ZrRhCuIn [F-43m]
functional: WC
computed band gap: 0.00 eV

Pt$_{5}$ScSb [P4/mmm, No. 123]
functional: hybrid DFT (HSE06)
computed band gap: 0.00 eV

FeGa$_{2}$BiO$_{6}$ [R3, No. 146], keeping the BiIn$_{2}$FeO$_{6}$ lattice
functional: PBEsol+U
computed band gap: 1.26 eV

CeSb$_{5}$ [C2/m, No. 12]
functional: PBEsol+D4
computed band gap: 0.00 eV